Simulation summary

| Formula | Method | Remark | Density ρ of the insulating film [g/cm3] | High-frequency dielectric constant of the insulator |
|---|---|---|---|---|
| GaN covered by a-Al$_{0.9}$B$_{0.1}$O$_{1.5}$ | DFT-r2SCAN | a learned potential made the glass | 2.873 | 2.635 |
| GaN covered by a-Al$_{0.9}$Lu$_{0.1}$O$_{1.5}$ | DFT-r2SCAN | a learned potential made the glass | 3.848 | 2.828 |